second transition structure in the reaction where HF cleaves the Si–N bond of Si(OH)3–NHSiH3 (a molecular model of silicon nitride) in water, 2 further explicit waters, etchant at 1 mol/L, associative path; at this point: Si-N breaks by ωB97M-V/SMD//B3LYP-D4 => Si–N(leaving group) Wiberg bond index 0.22, q_IAO(central Si) 1.94 e, net atomic charge of the leaving N from IAO population analysis -0.97 e
SiF3-NHSiH3 cluster model of silicon nitride at the fourth transition state of its aqueous Si-N bond cleavage by H3PO4, 4 further explicit waters, etchant at 1 mol/L, associative path; at this point: H transfer by ωB97M-V/SMD//B3LYP-D4 => Si–N(leaving group) Wiberg bond index 0.44, q_IAO(central Si) 1.93 e, net atomic charge of the leaving N from IAO population analysis -0.93 e